Simulation summary

r2SCAN meta-GGA gives PrPdPb intermetallic (P-62m) a shear modulus of 36.4 GPa, a Young's modulus of 95.5 GPa, a Poisson ratio of 0.31, a density of 10.3 g/cm³, a hydrostatic bulk modulus of 84.5 GPa and a universal anisotropy index of 0.27. HSE06 hybrid DFT predicts that potassium terbium thulium telluride (K$_{2}$TbTmTe$_{4}$) (P2/m) (remark: 4f levels left out) has a theoretical band gap of 1.91 eV. r2SCAN+U gives NaNiP3O9 (R3) a nearest neighbours (P–O) of 1.49 Å, a nearest neighbours (Ni–O) of 2.06 Å and a nearest neighbours (Na–O) of 2.50 Å. r2SCAN meta-GGA gives ZrNb$_{7}$ intermetallic (R-3m) a nearest neighbours (Nb–Nb) of 2.80 Å and a nearest neighbours (Zr–Nb) of 2.89 Å. r2SCAN meta-GGA predicts that orthorhombic Fe3B (Pnma) has a mean Bader charge (Fe) of 0.25 e and a mean Bader charge (B) of -0.75 e. HSE06 hybrid DFT predicts that C$_{16}$H$_{16}$N$_{2}$O$_{5}$S (P2$_{1}$) has a theoretical band gap of 3.95 eV. r2SCAN meta-GGA predicts that MgBa$_{4}$Sb$_{3}$O$_{12}$ (Im-3m) has a mean Bader basin volume (Ba) of 21.7 Å³, a mean Bader basin volume (Mg) of 5.0 Å³, a mean Bader basin volume (Sb) of 9.7 Å³ and a mean Bader basin volume (O) of 13.4 Å³. r2SCAN meta-GGA predicts that Bi$_{2}$LaIO$_{8}$ (Cmmm) has a mean electron effective mass of 0.87 electron masses. r2SCAN meta-GGA predicts that cesium bismuth molybdate (CsBiMo$_{2}$O$_{8}$) (P-3) has a field gradient Vzz (Cs) of -4.74 ×10²¹ V/m², a field gradient's asymmetry (Cs) of 0.00, a quadrupole coupling size (Cs) of 0.393 MHz, a highest NQR line (Cs) of 0.084 MHz, a field gradient Vzz (Bi) of -3.37 ×10²¹ V/m² and a field gradient's asymmetry (Bi) of 0.00. r2SCAN+U gives cobalt scandium iridium oxide (CoSc$_{2}$IrO$_{8}$) (Cmmm) an interband ε2 (0.5 eV) of 8.0, an interband ε2 (0.75 eV) of 8.8, an interband ε2 (1 eV) of 7.5, an interband ε2 (1.25 eV) of 7.5, an interband ε2 (1.5 eV) of 10 and an interband ε2 (2 eV) of 9.4. r2SCAN meta-GGA predicts that RhAl2 (I4/mmm) has a field gradient Vzz (Rh) of -3.73 ×10²¹ V/m², a field gradient's asymmetry (Rh) of 0.00, a field gradient Vzz (Al) of -1.13 ×10²¹ V/m², a field gradient's asymmetry (Al) of 0.00, a quadrupole coupling size (Al) of 3.99 MHz and a highest NQR line (Al) of 1.20 MHz. r2SCAN with spin–orbit coupling gives tungsten cobalt carbide (W$_{3}$Co$_{3}$C) (Fd-3m) a spin magnetisation of 0.69 T. HSE06 hybrid DFT predicts that lead mercury manganese chloride (PbHgMn$_{2}$Cl$_{8}$) (P2/m) has a theoretical band gap of 3.09 eV. r2SCAN meta-GGA predicts that Ru$_{2}$CaCP (Cmcm) has a permittivity at 633 nm (ε1) of 5.7 and a permittivity at 633 nm (ε2) of 15. r2SCAN meta-GGA predicts that DyCu2Si2 (I4/mmm) has a plasma frequency of 5.07 eV, a rms Fermi velocity of 8.08 ×10⁵ m/s, a resistivity times mean free path of 15.9 ×10⁻¹⁶ Ω m², a lowest plasma frequency of 5.03 eV, a highest plasma frequency of 5.09 eV and a resistivity times mean free path along best axis of 14.2 ×10⁻¹⁶ Ω m². r2SCAN meta-GGA predicts that Y6PtZn5 (Cmmm) has an elastic constant (C44) of 44.1 GPa, an elastic constant (C55) of 46.4 GPa and an elastic constant (C66) of 26.2 GPa. r2SCAN meta-GGA gives HfTiTa$_{14}$ intermetallic (Cmmm) a volume of 18.2 Å³ per atom. r2SCAN+rVV10 gives C$_{6}$H$_{11}$N$_{3}$O$_{3}$ (P2$_{1}$) an electrons per atom (filled shells, N 2p) of 3.6 and a band centre from the valence band top (filled shells, N 2p) of -5.05 eV. r2SCAN meta-GGA predicts that Y$_{2}$ScIn intermetallic (P4/mmm) has a site moments (Y) of 0.35 μB, a site moments (Sc) of 0.62 μB and a site moments (In) of -0.08 μB. r2SCAN meta-GGA predicts that nickel zinc phosphide (Ni$_{2}$ZnP) (Pnma) has a nearest neighbours (Ni–P) of 2.21 Å and a nearest neighbours (Ni–Zn) of 2.54 Å. r2SCAN+U predicts that Eu2FeSbO6 (C2/m) has a sizes of spin moments (with spin-orbit coupling, Eu) of 6.36 μB, a sizes of spin moments (with spin-orbit coupling, Fe) of 3.49 μB and a net spin moment (with spin-orbit coupling) of 8.96 μB per formula unit. r2SCAN meta-GGA gives AuSn$_{3}$ intermetallic (I4/mmm) a colour CIELAB (L*) of 94, a colour CIELAB (a*) of -1, a colour CIELAB (b*) of 0.00 and a colour CIELAB (C*) of 1. r2SCAN+rVV10 gives cesium potassium uranium sulfide (CsKUS$_{3}$) (C2/c) a formation energy of -1.63 eV per atom. r2SCAN meta-GGA predicts that yttrium zirconium nitride (YZr$_{5}$N$_{6}$) (C2/m) has an interband ε2 (0.5 eV) of 58, an interband ε2 (0.75 eV) of 13, an interband ε2 (1 eV) of 5.0, an interband ε2 (1.25 eV) of 2.4, an interband ε2 (1.5 eV) of 1.4 and an interband ε2 (2 eV) of 0.58.